Compound	Symmetry	Method	Remark	Result	experiment
ZrV₂O₅	Pmc2₁	r2SCAN+U	-	largest site-resolved magnetic moment 1.53 Bohr magnetons; saturation magnetic polarisation J_s 0.00 T; FM stabilisation energy against the most favourable competing order -2.2 meV per magnetic atom	-
BaHfTe₂	Pmmn	r2SCAN	the magnetic order is undecided	largest site-resolved magnetic moment 0.14 Bohr magnetons; saturation magnetic polarisation J_s 0.02 T; magnitude of the spin polarization at the Fermi level 42 %	-
Sc₂VTe₅	C2/m	HSE06+D3	the magnetic order is undecided	largest site-resolved magnetic moment 2.09 Bohr magnetons; saturation magnetic polarisation J_s 0.10 T; FM stabilisation energy against the most favourable competing order 12 meV per magnetic atom	-
CuHfO₃	P6₃/mmc	r2SCAN	the magnetic order is undecided	largest site-resolved magnetic moment 0.08 Bohr magnetons; saturation magnetic polarisation J_s 0.02 T; magnitude of the spin polarization at the Fermi level 34 %; FM stabilisation energy against the most favourable competing order 2 meV per magnetic atom	-
Al2RhO5	Cmcm	r2SCAN	-	largest site-resolved magnetic moment 0.22 Bohr magnetons; saturation magnetic polarisation J_s 0.00 T; FM stabilisation energy against the most favourable competing order -12 meV per magnetic atom	-
ScNbFe₂CoSi	Cmc2₁	revTPSS	-	largest site-resolved magnetic moment 1.65 Bohr magnetons; saturation magnetic polarisation J_s 0.00 T; magnitude of the spin polarization at the Fermi level 0.00 %; FM stabilisation energy against the most favourable competing order -12 meV per magnetic atom	-
diiron nickel tetraoxide (NiFe₂O₄)	Pma2	r2SCAN+U	-	largest site-resolved magnetic moment 3.96 Bohr magnetons; saturation magnetic polarisation J_s 0.00 T; FM stabilisation energy against the most favourable competing order -197 meV per magnetic atom	NiFe2O4 (Fd-3m): saturation magnetisation 0.335 T; NiFe2O4 (inverse spinel, Fd-3m): ordered moment 4.73 μB (for Fe, octahedral B site, neutron diffraction)
Cu₅Te₂F	P1	r2SCAN+rVV10	-	largest site-resolved magnetic moment 0.68 Bohr magnetons; saturation magnetic polarisation J_s 0.01 T; magnitude of the spin polarization at the Fermi level 16 %; FM stabilisation energy against the most favourable competing order -38 meV per magnetic atom	-